Ge4SeS3 (P-1), La on Ge's site, an ordered alloy, on the 2i site with 3 S neighbours at a mean 2.44 Å, with the pure elements as reservoirs by r2SCAN+rVV10 with HSE06 band edges (remark: not converged with the cell's size; not checked against measurements) → E_form (E_F at midgap) -4.46 eV, stable charge state q at midgap E_F 1 e